{"formula": "LiAgF2 (lithium silver fluoride)", "sg": "R-3m", "xc": "r2SCAN", "hole effective mass (harmonic mean over directions) [m_0]": 1.047}
{"formula": "Hf2Zr2SnS10", "sg": "P-3m1", "case": "+1.5% biaxial strain in the (0001) plane", "xc": "r2SCAN+rVV10", "hole effective mass (harmonic mean over directions) [m_0]": 0.680}
{"formula": "MgScYO4 (magnesium scandium yttrium oxide)", "sg": "Aem2", "case": "at 3 GPa", "xc": "r2SCAN", "remark": "doubtful", "hole effective mass (harmonic mean over directions) [m_0]": 3.215}
{"formula": "BiSbSe4", "sg": "Cmcm", "xc": "PBE+D3(BJ)", "remark": "doubtful: the gap is so narrow that the bands may be inverted", "hole effective mass (harmonic mean over directions) [m_0]": 0.831}
{"formula": "Ba2ScNbO6 (barium scandium niobium oxide)", "sg": "Pmm2", "case": "+2.4% biaxial strain in the (010) plane", "xc": "PBE", "remark": "doubtful", "hole effective mass (harmonic mean over directions) [m_0]": 1.696}
{"formula": "GeO8Si2Ti", "sg": "P-1", "xc": "PBEsol", "hole effective mass (harmonic mean over directions) [m_0]": 1.464, "polycrystalline shear modulus in the Voigt-Reuss-Hill approximation [GPa]": 155.1, "Young's modulus (Voigt–Reuss–Hill average) [GPa]": 387.5, "Voigt-Reuss-Hill Poisson ratio ν_VRH": 0.249, "aggregate compressional wave velocity VP [km s⁻¹]": 9.873}
{"formula": "cubic O2Zr", "sg": "Fm-3m", "xc": "PBEsol", "hole effective mass (harmonic mean over directions) [m_0]": 0.701}
{"formula": "ordered W0.25Mo0.75Se0.5Te1.5", "sg": "Cm", "case": "-1.5% uniaxial strain along [010], other dimensions held", "xc": "rev-vdW-DF2", "hole effective mass (harmonic mean over directions) [m_0]": 2.523, "strain energy [meV atom⁻¹]": 2.578, "stress along the uniaxial loading direction (positive for tension) [GPa]": -2.211}
{"formula": "ordered SrZr0.5Hf0.5O3", "sg": "Amm2", "xc": "PBE", "remark": "doubtful", "hole effective mass (harmonic mean over directions) [m_0]": 1.345}
{"formula": "Na2SnPbI6 (sodium tin lead iodide)", "sg": "P4/m", "xc": "PBE", "hole effective mass (harmonic mean over directions) [m_0]": 0.172}
{"formula": "ordered SrHf0.5Ti0.5O3", "sg": "P4/mmm", "case": "at 8 GPa", "xc": "PBE", "remark": "doubtful", "hole effective mass (harmonic mean over directions) [m_0]": 1.182}
{"formula": "monoclinic HfO2", "case": "+3% biaxial strain in the (100) plane, other dimensions held", "xc": "PBE", "remark": "doubtful", "hole effective mass (harmonic mean over directions) [m_0]": 3.867}